First-principles data

DFT-r2SCAN predicts that a vacant O site near the interface of orthorhombic-phase Hf$_{0.5}$Zr$_{0.5}$O$_2$(100) on amorphous SiO$_2$ (0.3 Å into the orthorhombic Hf0.5Zr0.5O2 from interface 1, at a site bonded to 1 Hf + 1 Si + 1 Zr) (remark: one site in one model; shallow levels aren't counted) has a stable charge with the Fermi level at the VBM of orthorhombic Hf0.5Zr0.5O2 of 2 e and a stable charge with the Fermi level at the CBM of orthorhombic Hf0.5Zr0.5O2 of -2 e. HISS predicts that an O vacancy near the interface of orthorhombic Hf0.5Zr0.5O2(100) on amorphous Al2O3 (0.0 Å into the amorphous Al2O3 from interface 1, at a site bonded to 2 Al + 1 Hf + 1 Zr) (remark: one site in one model; shallow levels aren't counted; a lower structure may be missing) has a stable charge with the Fermi level at the VBM of orthorhombic Hf0.5Zr0.5O2 of 2 e and a stable charge with the Fermi level at the CBM of orthorhombic Hf0.5Zr0.5O2 of -1 e.